formula & system & functional & minimum B-Ir internuclear distance [Å] & Bader charge qB of the B impurity [e] & extra boundary-normal displacement of the grains compared with the clean boundary (positive = expansion) [Å] \\
\hline
B at the Σ3 (112)[1-10] symmetric tilt grain boundary in fcc Ir & interstitial, 5.52 solute atoms per nm² & r²SCAN & 2.08 & 0.37 & 0.20 \\